Computed values

Calculations on a niobium–vacancy defect pair (Nb_Zr–V_O) in monoclinic zirconia (charge -1, spin 1, on the O site with 4 Zr at a mean 2.21 Å, about C1 symmetry, nucleus: Zr with 6 O at 2.01 to 2.32 Å, 3.3 Å from the atom with the most spin) with r2SCAN on HSE06 geometries (remark: hardly checked against measurements for such a metal; the isotropic part is numerically unsure by about 3 MHz; the isotropic part lacks core polarization; in a test radical the isotropic part was over 25% off the all-electron value) yield a ⁹¹Zr isotropic hyperfine coupling constant of 7.53 MHz.